Calculated properties

compound; functional; remark; result
amorphous silicon aluminum oxynitride (Al/(Si+Al) = 0.47, N/(N+O) = 0.5); r²SCAN+rVV10; "a learned potential made the glass; this method failed its lab check; its conductivities tend to be low"; Allen–Feldman thermal conductivity κAF at T = 600 K 1.61 W/(m·K)
a-Ge₀.₃₄Te₀.₂₃Se₀.₄₃; r²SCAN+rVV10; a learned potential made the glass; mass density ρm 4.70 g cm⁻³
amorphous Ge24Te76; r²SCAN+rVV10; a learned potential made the glass; "harmonic cV at 500 K 0.216 J/(g K); harmonic cV at 600 K 0.216 J/(g K)"
amorphous Zn70Si30 oxide; r²SCAN+rVV10; "a learned potential made the glass; this method failed its lab check; its conductivities tend to be low"; "Allen–Feldman thermal conductivity κAF at T = 100 K 0.402 W/(m·K); Allen–Feldman thermal conductivity κAF at T = 150 K 0.508 W/(m·K); Allen–Feldman thermal conductivity κAF at T = 200 K 0.576 W/(m·K); Allen–Feldman thermal conductivity κAF at T = 250 K 0.623 W/(m·K); Allen–Feldman thermal conductivity κAF at T = 400 K 0.701 W/(m·K); Allen–Feldman thermal conductivity κAF at T = 500 K 0.727 W/(m·K)"